Calculations on the (010) surface of orthorhombic Ca<sub>2</sub>SrTe<sub>3</sub> (space group Immm) (12.8 Å film) with HSE06 yield a calculated minimum direct band gap of 2.568 eV. Calculations on I at the Te position (I<sub>Te</sub>) in Th3P4-type La<sub>3</sub>Te<sub>4</sub> (1 in 16) with r2SCAN yield a substitution energy of 0.81 eV. Calculations on the (100) surface of tetragonal AlPdCaSi<sub>2</sub> (space group I-4m2) (4.1 Å film) with N12 yield an E<sub>surf</sub> of 1.35 J/m^2. With PBEsol+D3(BJ), we obtain for the (100) surface of orthorhombic Ba<sub>5</sub>SSe<sub>4</sub> (space group Immm) (9.2 Å film) an ionisation energy of 3.99 eV. Calculations on W at the Mo position (W<sub>Mo</sub>) in monoclinic Mo<sub>2</sub>Sn<sub>2</sub>S<sub>7</sub>Te (space group Cm) (1 in 6) with PBEsol yield a N(E) within ~0.4 eV of E<sub>F</sub> of 0.398 states/eV per atom. Calculations on a neutral Nb monovacancy (V<sub>Nb</sub>) (site 2 of 5) in orthorhombic Al<sub>3</sub>Nb<sub>12</sub>Ti (space group Pmmm) (32-atom cell) with r2SCAN yield a N(E) within ~0.4 eV of E<sub>F</sub> of 0.979 states/eV per atom. With r2SCAN, we obtain for a neutral Sb antisite on the Ti site (Sb<sub>Ti</sub>) (next to 4 In, 2 Sb and 6 Ti) in tetragonal In<sub>2</sub>Ti<sub>5</sub>Sb (space group I4/mmm) (32-atom cell, from the pure elements) a defect formation enthalpy ΔH<sub>f</sub> of 1.08 eV. Calculations on the (100) surface of tetragonal Fe<sub>2</sub>BaSe<sub>4</sub> (space group I4/m) (7.7 Å film) with r2SCAN yield a magnetization M of 0.86 μB/atom. With HSE06, we obtain for the (11-20) surface of trigonal Ni<sub>2</sub>CoFe (space group P-3m1) (4.9 Å film) a magnetization M of 1.75 μB/atom. With MVS, we obtain for the (100) surface of Ta5Mo (space group C2/m) (4.9 Å film) a N(E) within ~0.2 eV of E<sub>F</sub> of 0.483 states/eV per atom. With HSE06, we obtain for a neutral C vacancy in Zr4InC2Se (space group P-6m2) (32-atom cell, from the pure elements) (remark: doubtful: it includes the strain energy of another functional's geometry) a defect formation enthalpy ΔH<sub>f</sub> of 3.52 eV. Calculations on Au at the Ag position (Au<sub>Ag</sub>) (site 4 of 5) in monoclinic Al<sub>7</sub>Ag<sub>5</sub> (space group Pm) (1 in 10) with AM05 (remark: doubtful: it includes the strain energy of another functional's geometry) yield a substitution energy of -0.61 eV.